- Be$_2$CaP$_2$ (space group #164), temperature: 300, carriers: holes, doping: 19: r2SCAN electronic dielectric constant supplied to AMSET 8.6, static dielectric constant used in AMSET 14.2, effective polar phonon frequency in energy units 48 meV, longitudinal (P-wave) modulus fed into AMSET 173 GPa
- Be$_4$ZnSe$_5$ (space group #119), temperature: 300, bands: hse06, carriers: holes, doping: 19: perturbation theory (r2SCAN) electronic dielectric constant supplied to AMSET 5.7
- thulium oxide selenide (Tm$_2$O$_2$Se) (space group #164), temperature: 300, carriers: holes, doping: 19: perturbation theory (PBEsol) electronic dielectric constant supplied to AMSET 5.6
- Al$_2$AcH (space group #156), temperature: 300, bands: hse06, carriers: holes, doping: 19: perturbation theory (r2SCAN) electronic dielectric constant supplied to AMSET 36.4